Simulation summary

C1 N4 Si2 in Aea2, barium dopant on a silicon site by r2SCAN meta-GGA (remark: this charge state isn't settled) -> closest barium–nitrogen distance, charge state +2 2.60 Å, off-center displacement of Ba (charge state +2) 1.63 Å, closest barium–nitrogen distance, charge state +1 2.59 Å, off-center displacement of Ba (charge state +1) 1.64 Å